r²SCAN run on Bi4O11Ta2(001) slab (P-1) finished: surface energy = 0.5 J/m2
r²SCAN run on YIr2P (I41/amd) finished: rigidity modulus = 78 GPa, Young's modulus of elasticity = 208 GPa
r²SCAN run on C2CaIn2 (P-3m1) finished: net magnetic moment μ = 0.0 μ_B/atom
derived from G0W0 from HSE06 run on Br3CsCu2 (Cmcm) finished: one-shot GW bandgap correction ΔEg on top of HSE06 = 0.46 eV
r²SCAN run on ErNi3Si (I4mm) finished: incompressibility = 154 GPa
r²SCAN run on Fe13Rh3(102) slab (P4/mmm) finished: surface energy = 2.5 J/m2
r²SCAN+rVV10 run on Se4Sn3(0001) slab (R-3m) finished: workfunction = 5.3 eV
r²SCAN run on GeTi2Zr (Cmcm) finished: rigidity modulus = 72 GPa, Young's modulus of elasticity = 182 GPa
r²SCAN run on Fe7Ge (P4/mmm) finished: average volume per atom = 12 Å3/atom
r²SCAN run on Ti3CSb (Cmcm) finished: incompressibility = 144 GPa
r²SCAN run on MgNi2O3 (I4/mmm) finished: maximum magnetic moment on an individual atom = 1.57 μB, magnetization = 0.00 T, magnetic energy difference ΔE = E_other − EFM (lowest-energy other order) = -151 meV per magnetic atom
DD-r²SCANH with spin-orbit coupling run on F6InNa3 (P2_1/c) finished: difference between the lowest direct and fundamental band gaps (E_dir − Eg) in DD-r2SCANH = 0.00 eV
r²SCAN+rVV10 run on InPt2Y (Fm-3m) finished: rigidity modulus = 24.8 GPa, Young's modulus of elasticity = 70.3 GPa
r²SCAN+rVV10 run on AgPF6 (Fm-3m) finished: D_calc = 3.17 g/cm³, formation energy with respect to competing phases = 58 meV/atom, E_coh per atom = 3.92 eV/atom
r²SCAN run on GeNb2Ni3 (P6_3/mmc) finished: D_calc = 9.04 g/cm³, formation energy with respect to competing phases = 26 meV/atom, E_coh per atom = 5.50 eV/atom, density of states at the Fermi energy = 0.52 per eV per atom
r²SCAN+U run on B2O4V (C2/c) finished: rigidity modulus = 132 GPa, Young's modulus of elasticity = 325 GPa
r²SCAN run on LiN3Si2 (Cmc2_1) finished: D_calc = 3.00 g/cm³, formation energy with respect to competing phases = -108 meV/atom, E_coh per atom = 5.54 eV/atom
r²SCAN+rVV10 run on ordered Cd0.5Zn0.5Te0.5Se0.5(11-20) slab (R3m) finished: surface energy = 0.5 J/m2
r²SCAN run on GaTh5Se4 (I4/m) finished: D_calc = 9.55 g/cm³, formation energy with respect to competing phases = 3 meV/atom, E_coh per atom = 5.79 eV/atom, density of states at the Fermi energy = 0.60 per eV per atom
r²SCAN+rVV10 run on ordered Ba0.5Ca0.5P2O6(010) slab (P2_1/c) (remark: perhaps lowered by a distortion) finished: surface energy = 0.7 J/m2
the RPA on the bulk modulus (on r²SCAN's orbitals) run on rocksalt SbY (Fm-3m) finished: bulk modulus in the random-phase approximation = 75 GPa; vs expt.: bulk modulus = 66 GPa (NaCl type)
r²SCAN run on Li2O4SiSr (I-42m) finished: E_f = -2.9 eV/atom
r²SCAN run on MoNb2Ti3(010) slab (P2_1/m) finished: workfunction = 4.5 eV
r²SCAN run on GeMnRh (Ima2) finished: D_calc = 8.66 g/cm³, formation energy with respect to competing phases = -84 meV/atom, E_coh per atom = 4.71 eV/atom, density of states at the Fermi energy = 0.37 per eV per atom
derived from the RPA on formation and cohesion (on r²SCAN's orbitals) run on C15 Zn2Zr (Fd-3m) finished: energy of formation of the compound per atom of zinc at the RPA level = -0.42 eV
r²SCAN+U+rVV10 run on MnVOF5·4H2O (P2_1) finished: rigidity modulus = 18 GPa, Young's modulus of elasticity = 42 GPa
r²SCAN+U run on HfO9V3 (Ama2) finished: incompressibility = 24 GPa
PBEsol+DMFT at 600 K with a fixed double counting run on AlCoNi6 (P4/mmm) finished: magnetic-ion contribution to the states at the poorer edge of the DMFT gap (0 if there is no gap or a wide band sets it) = 0.00 %, average long-lived magnetic moment of the Co atoms from DMFT = 1.31 μB
r²SCAN run on B2Co3Y (P6/mmm) finished: D_calc = 7.40 g/cm³, formation energy with respect to competing phases = 34 meV/atom, E_coh per atom = 5.52 eV/atom, density of states at the Fermi energy = 0.32 per eV per atom
HSE run on ordered Ba0.5Sr0.5Al2O4 (P2_1) finished: theoretical lowest direct bandgap = 6.03 eV
r²SCAN+U+rVV10 run on O6SnTi2 (P4_2/mnm) finished: rigidity modulus = 111 GPa, Young's modulus of elasticity = 286 GPa
the RPA on formation and cohesion (on r²SCAN's orbitals) run on Ti4Os3Be (P4/mmm) (remark: from hcp Ti) finished: RPA-calculated E_form = -0.58 eV/atom